r²SCAN gives a (100)-oriented surface of beta-pentalithium aluminate a surface energy σ of 1.11 J m⁻².

HSE predicts that Ag$_{2}$SiS$_{3}$ [Cmc2$_{1}$, orthorhombic] has a calculated min. direct gap of 2.82 eV and a calculated band gap with SOC of 2.31 eV.